First-principles data

Q: What does SCAN give for AgAu2N (space group P4/mmm) (+1% biaxial strain in the (001) plane)?
A: The lowest optical phonon frequency at Γ (imaginary shown as negative) is -34.80 1/cm.

Q: What does DFT (PBEsol) give for hexagonal TiSe (space group P63/mmc) (biaxially strained by +1.2% in the (0001) plane)?
A: The lowest optical phonon frequency at Γ (imaginary shown as negative) is 172.5 1/cm.

Task: estimate the PET-OMat-S (machine-learned potential) result for rhombohedral ordered Sc0.5In0.5N (space group R-3m) (biaxially strained by +3.6% in the (0001) plane).
Answer: lowest optical phonon frequency at Γ (imaginary shown as negative) 116.8 1/cm

Task: estimate the PET-MAD-S 1.6 (machine-learned potential) result for rhombohedral In3AlSb3As (space group R3m).
Answer: lowest optical phonon frequency at Γ (imaginary shown as negative) 40.23 1/cm